DFT results

When Mn2Au3Ni3 (P-4m2) is calculated with DFT-PBEsol, the net magnetic moment is 1.2 μB per atom. When CaO6SrTi2 (P4mm) (+3% biaxial strain in the (001) plane) is calculated with rigid-ion Morse (force field) (remark: doubtful), the volume is 12 Å³ per atom. We ran MS2 on MoReSe4 (P-6m2) (at 3 GPa) and found that its theoretical band gap is 0.0 eV. When O6PbSnSrTi (P4mm) (on the lattice of BaSrTiSnO6) is calculated with hybrid DFT (HSE06), the theoretical smallest direct gap is 3.963 eV. When Al2CaO6Pb (P4/mmm) (at 1.5 GPa) is calculated with DFT-PBE, the density of states within about 0.2 eV of the Fermi level is 0.539 states/eV per atom. When AlBiO4 (I-4) is calculated with PBE+D3(BJ), the theoretical band gap is 1.7 eV. When S2SeZn3 (P3m1) is calculated with DFT-PBEsol, the formation energy is -0.8 eV per atom. We ran DFT-PBE on GeO4Si (P21/c) (-1% uniaxial strain along [001]) and found that its hole mass (harmonic mean over directions) is 1.329 m_e, its energy relative to the unstrained cell is 0.947 meV/atom and its uniaxial stress, positive in tension is -3.122 GPa. We ran PBE+D3(BJ) on ScSbSe2Te (R3m) (-0.8% biaxial strain in the (0001) plane) and found that its energy relative to the unstrained cell is 1.112 meV/atom and its mean in-plane stress, positive in tension is -0.763 GPa. When LiCd2 (P6/mmm) (on the lattice of LiAg2) is calculated with DFT-PBEsol (remark: without LO-TO splitting), the highest zone-center phonon frequency is 283 cm⁻¹. We ran GFN1-xTB (tight binding) on CGe3Si3 (Cm) (-2% uniaxial strain along [001]) and found that its theoretical band gap is 0.0 eV. When La2O10Ti3Zn (I-4m2) (+1% biaxial strain in the (001) plane) is calculated with SevenNet-l3i5 (machine-learned potential), the volume is 13 Å³ per atom. We ran WC on N8Si5Zr (Pm) (-2.4% biaxial strain in the (100) plane) and found that its theoretical band gap is 2.4 eV. We ran DFT (LDA) on bcc Ta and found that its bulk modulus is 216 GPa. Experimentally, it has a bulk modulus of 200 GPa (300 K). We ran DFT-PBEsol on O8Si3Sn (C2) (remark: doubtful) and found that its mean electron effective mass is 0.75 electron masses. We ran PBE0@PBE on Janus SSeSn (at 0.5 GPa) and found that its theoretical smallest direct gap is 2.607 eV. When Al2Hg2Li (P4/nmm) is calculated with PET-OMAD-S (machine-learned potential), the lowest optical phonon at the zone centre (negative if imaginary) is 19.60 cm⁻¹. We ran DFT (r2SCAN) on trigonal BaSi2 (P-3m1) (+4.5% shear strain between [11-20] and [0001]) and found that its density of states within about 0.2 eV of the Fermi level is 0.283 states/eV per atom, its energy relative to the unstrained cell is 8.333 meV/atom and its shear stress is 2.303 GPa. We ran DFT (LDA) on Li2TaOsO6 (R3) and found that its net magnetic moment is 0.2 μB per atom. When MoO5W (C2/m) (C2/m order with 86% unlike pairs) is calculated with DFT-PBEsol, the theoretical band gap is 0.0 eV. We ran DFT (LDA) on buetschliite (C2CaK2O6) and found that its hole mass (harmonic mean over directions) is 2.014 m_e. We ran rigid-ion Morse (force field) on tetragonal perovskite BaO3Ti (-2% uniaxial strain along [100]) (remark: doubtful) and found that its lowest optical phonon at the zone centre (negative if imaginary) is 192.7 cm⁻¹. When Mg2STe (P3m1) is calculated with PET-OMAD-S (machine-learned potential), the volume is 27 Å³ per atom. When MnNbP2 (P-3m1) (at 4.5 GPa) is calculated with LDA+SOC, the theoretical band gap is 0.0 eV.